Computed values

## MnTeMoO6, neutral O vacancy (site 3 of 3) in a sheet, 36-atom cell
DFT (PBEsol) results
theoretical widest gap near the Fermi level: 0.658 eV
theoretical gap between filled and empty levels: 0.658 eV

## Sc4Ir7Ge6 (Im-3m, no. 229), zinc at the germanium position, on 1 of 12 sublattice sites
PET-OMAD-S (machine-learned potential) results
substitution energy: 1.18 eV

## Ti3CrPt12 (P4/mmm, no. 123)
DFT (PBEsol) results
density of states within about 0.4 eV of the Fermi level: 0.628 states/eV per atom
spin polarisation near the Fermi level: 36.42 %
largest spin moment on one atom: 3.120 μB

## CrFe5Al4 (P4/mmm, no. 123), neutral aluminum monovacancy (8-fold site), supercell of 40 atoms
OFR2 results
density of states within about 0.4 eV of the Fermi level: 0.931 states/eV per atom
spin polarisation near the Fermi level: 4.19 %
net spin moment of the cell: 12.85 μB
largest spin moment on one atom: 1.644 μB

## MgHf2Ir3 (P4/mmm, no. 123), (110) facet, 4.4 Å thin film
MGGAC results
density of states within about 0.2 eV of the Fermi level: 0.577 states/eV per atom

## PuOCl (P4/nmm, no. 129), (100) facet, 9.8 Å thin film
DFT (PBEsol) results
largest spin moment on one atom: 4.306 μB

## LaNiGe2 (Cmcm), (001) surface, 8.4 Å film
DFT (PBEsol) results
density of states within about 0.2 eV of the Fermi level: 0.594 states/eV per atom

## Be2Si2P3As (C2), Sn substituting for Si, 1 in 16
vdW-DF-cx results
remark: doubtful: it includes the strain energy of another functional's geometry
substitution energy: 0.72 eV

## CsCrTe2 (R-3m, no. 166), (11-20) facet, 8.3 Å thin film
HSEsol results
largest spin moment on one atom: 3.602 μB

## NaAg11Sb4O16 (P2, no. 3)
HSE06 hybrid DFT results
remark: doubtful: the cell and its end members may not have kept one structure
energy of mixing from Ag3SbO4 and Na3SbO4 in the P4122 structure: -0.962 meV/atom

## Ni6BSn2 (Fm-3m, no. 225)
vdW-DF3-opt1 results
density of states within about 0.2 eV of the Fermi level: 0.649 states/eV per atom

## Hf4W2Al5Sn (C2, no. 5), intermediate pair
HSE06 hybrid DFT results
density of states within about 0.4 eV of the Fermi level: 0.419 states/eV per atom

## Hf2Ta2C3 (C2/m, no. 12), (001) facet, 10.6 Å thin film
r2SCAN meta-GGA results
surface energy: 2.53 J/m²

## A15 Cr3Ge, aluminum at the chromium position, on 1 of 24 sublattice sites
DFT (PBEsol) results
substitution energy: 0.84 eV

## BeZn3S2Se2 (R3m, no. 160), (11-20) facet, 3.8 Å thin film
HSE03 results
theoretical band gap: 3.83 eV

## Sr3RhN3 (P63/m, no. 176), (0001) facet, 13.1 Å thin film
HISS results
ionization potential: 3.17 eV